Computed values

At the DFT (PBEsol) level, Ga substituting for Zn (site 2 of 2) in Mg2Zn2S3Se in Cm (under +1.6% of biaxial strain in the (10-10) plane (on the ordered crystal's own axes), 12.5% Ga) (remark: doubtful: the moment doesn't fit the electron count, so bands are partly filled on this k-mesh) shows a net μ_spin per cell of 0.630 Bohr magnetons and a maximum local spin moment of 0.172 Bohr magnetons. According to SevenNet-l3i5 (machine-learned potential), BaCa2PbO in P4/mmm, #123 has a K0 of 34 GPa. At the MACE-MPA-0 (machine-learned potential) level, B2NP(11-20) in R3m, #160 (7.3 Å thin film) shows a surface energy σ of 0.7 J/m2. According to PET-OMAD-S (machine-learned potential), β-tritin tetranitride has a lowest zone-centre optic mode frequency (negative when imaginary) of -267.4 cm^-1. At the DFT (PBE) level, the (110) facet of niobium monoarsenide (NbAs) in I4_1md, #109 (7.3 Å thin film) (remark: doubtful: it includes the strain energy of another functional's geometry) shows a surface energy σ of 1.9 J/m2. At the DFT (PBE) level, ordered PtGe0.5Si0.5(100) in Pmma, #51 (9.9 Å thin film) shows an E_vac − EF of 4.7 eV. At the DFT-LDA level, a sheet of chromium silicon tritelluride (CrSiTe3) in R-3, #148 (thickness 1 layer) shows a maximum local spin moment of 2.830 Bohr magnetons and a harmonic mean of the directional hole effective masses of 0.289 m0. According to DFT (PBEsol), YSc2N3(010) in Immm, #71 (4.7 Å thin film) (remark: doubtful: it includes the strain energy of another functional's geometry) has a surface energy σ of 1.2 J/m2. According to DFT (r2SCAN), Ag5HgSn2 in Pm, #6 has a formation energy per atom of 0.1 eV atom⁻¹. According to DFT-LDA, ordered Hf0.75Zr0.25S2 in C2/m, #12 has a calculated largest energy gap near the Fermi level of 0.629 eV and a calculated electronic gap between occupied and empty levels of 0.629 eV. According to HSE06@PBE, the (11-20) surface of CuPt-ordered Ga2PAs in R3m (7.8 Å film) has an IP of 5.5 eV. According to DFT (PBEsol), AuInSn in R-3m, #166 (remark: without LO-TO splitting) has a highest Γ-point phonon frequency of 129 cm^-1.